transition-state theory on HSE06-D3(BJ)//r²SCAN+rVV10 (no better than guessing on published processes) predicts that the initial uptake of bis(acetylacetonato)dicarbonylruthenium with no inhibitor on amorphous Si₃N₄ (4.3 NH₂ and 4.3 NH per nm²) relative to amorphous SiO₂ (4.1 OH per nm²) (10 Pa precursor partial pressure) (remark: r2SCAN+rVV10 missed its lab check on sticking probabilities; first steps on ideal surfaces, not a film's selectivity; one patch of a glass that a learned potential made; the slab has a lower form; this approach missed its lab check on selectivity; uptake on Si3N4 may be too low; uptake on SiO2 is rough) has a log10 of the relative uptake rate, Si₃N₄ vs. SiO₂, at 250 °C of 0.2 and a log10 of the relative uptake rate, Si₃N₄ vs. SiO₂, at 350 °C of -0.5. transition-state theory on r²SCAN+rVV10 gives the reaction [C4H9S]* + Hf(OiPr)4 → OiPr* + [C4H9S]Hf(OiPr)3 (Hf(OiPr)4 = tetraisopropoxohafnium) at a full inhibitor layer of butanethiol (bound by BuSH → C4H9S* + ½ H2; 6.1 per nm²), less one molecule per cell, on clean Cu(111) surface (1.48 nm² slab cell, gas phase at 10 Pa) (remark: not checked against measurements; a higher saddle may lie on the way; a surface atom is drawn up, over an unknown barrier; an inhibitor lifts off the surface, over an unknown barrier; from a constrained structure, not a true saddle; the separated products may be too high; the true top may be higher; with estimated vibrations) a base-10 logarithm of the per-site net rate in s⁻¹ at 150 °C, assuming no competing reactions of -30.0, a base-10 logarithm of the per-site net rate in s⁻¹ at 250 °C, assuming no competing reactions of -24.9 and a base-10 logarithm of the per-site net rate in s⁻¹ at 350 °C, assuming no competing reactions of -21.5. optB88-vdW//r²SCAN+rVV10 predicts that the reaction O-H* + MoO2Cl2 → O-MoO2Cl* + HCl on (001)-oriented monoclinic HfO₂ with an aminated surface of 3.8 NH₂ bridges and 3.8 OH bridges per nm² (simulation cell cross-section 1.06 nm²) (remark: not checked against measurements; the slab has a lower form) has an overall reaction energy, separated reactants to separated products of -0.69 eV. transition-state theory on rev-vdW-DF2//r²SCAN+rVV10 gives the reaction MoO2(acac)2 → C10H13MoO6* + H* (by C-H scission; MoO2(acac)2 = bis(acetylacetonato)dioxomolybdenum) at a full inhibitor layer of aniline (bound by aniline → C6H6N* + ½ H2; 2.7 per nm²) on clean W(110) surface (1.48 nm² slab cell, gas phase at 10 Pa) (remark: not checked against measurements; with estimated vibrations) a log10 of the rate constant from the adsorbed state in s⁻¹ at 250 °C of -6.0.